- ZrTi3O8 (Pm): HSE06 median photon energy of the optical transitions 8.515 eV, energy of mixing ΔE_mix (reference states: TiO2 and ZrO2, both in space group Pnma) 31.94 meV per atom